Simulation summary

Formula  Symmetry  System  Method  Result
SnCdN$_2$  No. 160  at 3 GPa  DFT-PBE  electronic DOS in a window of about ±0.2 eV centered on the Fermi energy 0.170 states/eV per atom; average Fermi velocity 1.870 10⁵ m/s
Zn$_2$CuI$_6$  -  sheet  PBE+rVV10L  work function φ 5.61 eV
ordered Mg$_{0.5}$Cd$_{0.5}$F$_2$  No. 65  -  SevenNet-l3i5 (machine-learned potential)  average volume per atom 13.7 Å³/atom
Pd$_3$Co$_5$Fe$_8$  No. 35  +3% biaxial strain in the (001) plane  DFT-PBE  first-shell Fe bond distance (max.) 3.027 Å; out-of-plane strain ε$_⊥$ for the (001) orientation -2.674 %
NiZnInAs  P3m1  -  DFT (r2SCAN)  electronic DOS in a window of about ±0.2 eV centered on the Fermi energy 0.416 states/eV per atom; average Fermi velocity 6.697 10⁵ m/s
MgS  P63mc  -  hybrid DFT (HSE06)  calculated band gap E$_g$ 4.57 eV
YScN$_2$  No. 123  -  DFT (r2SCAN)  formation energy per atom -2.00 eV atom⁻¹
Co$_3$Hf$_3$GeSi$_2$  No. 174  -  DFT (LDA)  ρ 11.16 g cm⁻³; mean NN distance 2.472 Å; lattice constant a 6.197 Å; lattice parameter c 3.763 Å; mean distance d$_{avg}$ of the 15 nearest atoms from the Hf site 2.898 Å